- bare TiN(100), reaction C5H9O2* + H2 → tBuCOOH + H* at a full inhibitor layer of pivalic acid (bound by tBuCOOH → C5H9O2* + ½ H2; 3.9 per nm²), 1.78 nm² cell: optB88-vdW//r²SCAN+rVV10 (remark: r2SCAN+rVV10 missed its lab check on layers' densities and losses; a higher saddle may lie on the way; the reference surface relaxed to a lower form) barrier height measured from the adsorbed state 1.94 eV, apparent activation energy relative to the separated reactants 1.74 eV
- β-Si3N4(0001) with 6.0 OH and 6.0 NH per nm², carrying the product of Ru(chd)(CO)3 → Ru(chd)(CO)2* + CO, reaction Ru(chd)(CO)2* + H2 → Ru(chd)(CO)(H2)* + CO, 1.50 nm² cell: rev-vdW-DF2//r²SCAN+rVV10 (remark: not checked against measurements; the reference surface relaxed to a lower form; the slab has a lower form) barrier height measured from the adsorbed state 1.56 eV, apparent activation energy relative to the separated reactants 1.49 eV, maximum activation energy from any minimum along the reaction path 1.69 eV, reaction energy to the adsorbed products, relative to the separated reactants 1.32 eV, overall reaction energy, separated reactants to separated products 1.35 eV, ΔE_des (gaseous product) 0.03 eV
- pristine W(110), reaction Mo(C6H6)2 → Mo(C6H6)* + C6H6* at a full inhibitor layer of butanethiol (bound by BuSH → C4H9S* + ½ H2; 6.1 per nm²), 1.48 nm² cell: optB88-vdW//r²SCAN+rVV10 (remark: not checked against measurements; from a constrained structure, not a true saddle; the inhibitors move aside, over an unknown barrier) barrier height measured from the adsorbed state 9.47 eV
- methylated amorphous SiO2 (a model of SiOCH), with 2.8 Si-CH3 and 1.4 OH per nm², carrying the product of O-H* + Mo(cht)(CO)3 → O-Mo(CO)3(cht·H)*, reaction Mo(CO)3(cht·H)* + H2 → MoH(CO)3(cht·H)* + H* (with that H on an atom that held the fragment), 1.45 nm² cell: ωB97M-V//r²SCAN+rVV10 (remark: not checked against measurements; a higher saddle may lie on the way; one patch of a glass that a learned potential made; the precursor's own reaction is doubtful; the slab may have a lower form) barrier height measured from the adsorbed state 1.29 eV, apparent activation energy relative to the separated reactants 1.21 eV
- Co(0001), with a full layer of H in fcc hollows, reaction Ru(EtCp)2 → C14H17Ru* + H* (by C-H scission; Ru(EtCp)2 = bis(ethylcyclopentadienyl)ruthenium), 0.84 nm² cell: optB88-vdW//r²SCAN+rVV10 (remark: r2SCAN+rVV10 missed its lab check on barriers; crowded by its periodic images) barrier height measured from the adsorbed state 2.15 eV, apparent activation energy relative to the separated reactants 0.96 eV
- pristine Ru(0001), reaction C12H28NSi* → CH2* + C11H26NSi* at a full inhibitor layer of (dimethylamino)dimethyl(octyl)silane (bound by SiMe2(nOct)(NMe2) → SiC12H28N* + ½ H2; 1.9 per nm²), 1.57 nm² cell: RPBE//r²SCAN+rVV10 (remark: r2SCAN+rVV10 missed its lab check on layers' densities and losses; some of the layer's molecules broke further as it was packed; the reference surface relaxed to a lower form) activation barrier 0.29 eV
- pristine Mo(110), reaction C5H14NSi* → CH2* + C4H12NSi* at a full inhibitor layer of (dimethylamino)trimethylsilane (bound by SiMe3(NMe2) → SiC5H14N* + ½ H2; 2.0 per nm²), 1.54 nm² cell: rev-vdW-DF2//r²SCAN+rVV10 (remark: r2SCAN+rVV10 missed its lab check on layers' densities and losses) activation barrier 0.26 eV
- Mo(cht)(CO)2*-decorated amorphous HfO2 (6.7 OH per nm²), made by Mo(cht)(CO)3 → Mo(cht)(CO)2* + CO, reaction Mo(cht)(CO)2* + H2 → Mo(cht)(CO)(H2)* + CO (with further changes of bonds), 1.19 nm² cell: rev-vdW-DF2//r²SCAN+rVV10 (remark: not checked against measurements; a higher saddle may lie on the way; a lower path may exist; one patch of a glass that a learned potential made; the precursor's own reaction is doubtful; the reference surface relaxed to a lower form; the surface rearranged as it relaxed) barrier height measured from the adsorbed state 2.65 eV, apparent activation energy relative to the separated reactants 2.55 eV
- amorphous Al2O3 bearing 7.2 fluorine atoms per square nanometer, reaction Ru(PhEt)(Et-chd) → Ru(PhEt)* + Et-chd (Ru(PhEt)(Et-chd) = (1-ethyl-1,4-cyclohexadiene)(ethylbenzene)ruthenium), 1.11 nm² cell: ωB97M-V//r²SCAN+rVV10 (remark: r2SCAN+rVV10 missed its lab check on barriers; a higher saddle may lie on the way; a lower path may exist; crowded by its periodic images; one patch of a glass that a learned potential made; the saddle may be that of another motion; the slab has a lower form) barrier height measured from the adsorbed state 2.15 eV, apparent activation energy relative to the separated reactants 0.62 eV
- amorphous WO3 with 4.1 OH per nm² (a model of tungsten's native oxide), carrying the product of O-H* + RuCpEt(CO)2 → O-Ru(C5H5)(CO)2* + C2H6, reaction Ru(C5H5)(CO)2* + H2 → RuH(CO)2* + CpH, 1.46 nm² cell: optB88-vdW//r²SCAN+rVV10 (remark: not checked against measurements; a lower path may exist; one patch of a glass that a learned potential made; the precursor's own reaction is doubtful) barrier height measured from the adsorbed state 1.82 eV, apparent activation energy relative to the separated reactants 1.70 eV
- Si(100)(2×1) saturated with one OH/H pair per dimer (all OH on one side of the row), reaction Si-H* + MoCl5 → Si-Cl* + MoHCl4 at a full inhibitor layer of (dimethylamino)trimethylsilane (bound by SiMe3(NMe2) + H* → SiC3H9* + C2H7N; 3.4 per nm²), less one molecule per cell,, 1.18 nm² cell: r²SCAN+rVV10 (remark: not checked against measurements; an electron may have moved between the precursor and the surface; an unconfirmed saddle) barrier height measured from the adsorbed state 1.52 eV
- bare Rh(111), reaction SiMe3(NMe2) → C5H14NSi* + H* (by C-H scission; SiMe3(NMe2) = (dimethylamino)trimethylsilane), 0.99 nm² cell: rev-vdW-DF2//r²SCAN+rVV10 (remark: r2SCAN+rVV10 missed its lab check on barriers; its electronic state is in doubt; r2SCAN+rVV10's magnetism here may be an artefact) barrier height measured from the adsorbed state 0.41 eV, apparent activation energy relative to the separated reactants -0.77 eV
- Si0.5Ge0.5(100)(2×1) at 1 ML Cl coverage (one Cl on each dimer atom), reaction GeCl4 → GeCl3* + Cl* (opening one of the surface's Si-Ge bonds), 1.22 nm² cell: HSE06-D3(BJ)//r²SCAN+rVV10 (remark: r2SCAN+rVV10 missed its lab check on barriers; a lower path may exist; one random arrangement of the alloy) barrier height measured from the adsorbed state 2.90 eV, apparent activation energy relative to the separated reactants 2.52 eV
- bare TiC(100), reaction Ru(EtCp)2 → C14H17Ru* + H* (by C-H scission; Ru(EtCp)2 = bis(ethylcyclopentadienyl)ruthenium), 1.21 nm² cell: r²SCAN+rVV10 (remark: this method missed its lab check on barriers; crowded by its periodic images) barrier height measured from the adsorbed state 0.97 eV, apparent activation energy relative to the separated reactants -0.02 eV
- Ru(0001) surface covered by disordered RuO2 with 3.8 OH/nm² (Ru native-oxide model), reaction Ta(NMe2)5 → C10H29N5Ta* + H* (by C-H scission; Ta(NMe2)5 = pentakis(dimethylamido)tantalum), 1.57 nm² cell: optB88-vdW//r²SCAN+rVV10 (remark: r2SCAN+rVV10 missed its lab check on barriers; its electronic state is in doubt; one patch of a glass that a learned potential made; other bonds change too) barrier height measured from the adsorbed state 1.04 eV, apparent activation energy relative to the separated reactants -1.43 eV
- O-MoOF3* product of O-H* + MoOF4 → O-MoOF3* + HF on hydroxylated monoclinic ZrO2(-111) with 4.5 bridging OH/nm², reaction MoOF3* + H2 → MoHF3(OH)*, 1.33 nm² cell: rev-vdW-DF2//r²SCAN+rVV10 (remark: not checked against measurements; includes a rearrangement of the surface) barrier height measured from the adsorbed state 1.45 eV